DFT results

crystal	system	method	remark	activation barrier from the separately adsorbed reactants [eV]
reaction of adsorbed CH with adsorbed O to form adsorbed OH and adsorbed C on Ru(10-15)	-	rev-vdW-DF2	this method missed its lab check	1.18
conversion of adsorbed CH2CH(C)O and adsorbed oxygen into adsorbed CHCH(C)O and adsorbed OH on Rh(211)	-	rev-vdW-DF2	this method missed its lab check	1.56
the reaction CH3N(CH2)CH2* + O* → CH3N(CH)CH2* + OH* on Mo(110)	-	r²SCAN+rVV10//rev-vdW-DF2	the same calculation in rev-vdW-DF2 missed its lab check	1.38
surface reaction BF* + H* → HF* + B* on the Ir(111) surface	-	rev-vdW-DF2	this method missed its lab check; the saddle is only one stage's, and another may be higher; DFT didn't follow the whole path	2.23
the reaction Ni(acac)2* + H* → Ni(acac)* + Hacac* on Al/Ni-terminated NiAl(110)	Hacac: acetylacetone (enol), acac: acetylacetonate	rev-vdW-DF2	this method missed its lab check; only an estimate, as no saddle converged	0.79
conversion of adsorbed CH3N(C)CH2C(CH2)O and adsorbed oxygen into adsorbed CH3N(C)CH2C(CH)O and adsorbed OH on Ni(111)	-	rev-vdW-DF2	this method missed its lab check	1.21
the reaction AlH(CH3)2I* + TiI3* → Ti(CH3)I3* + AlH(CH3)I* on Al-terminated γ-TiAl(110)	-	rev-vdW-DF2	this method missed its lab check; an adsorbate has partly split; only an estimate, as no saddle converged	0.24